Simulation summary

DFT-r2SCAN gives Ta at the Σ19 (116)[1-10] symmetric tilt grain boundary in bcc Mo (substituting for Mo 3.8 Å from the boundary plane, one solute atom per 0.61 nm²) (remark: this method missed its lab check) an E_seg relative to a substitutional site in bulk Mo (negative if bound) of 0.06 eV.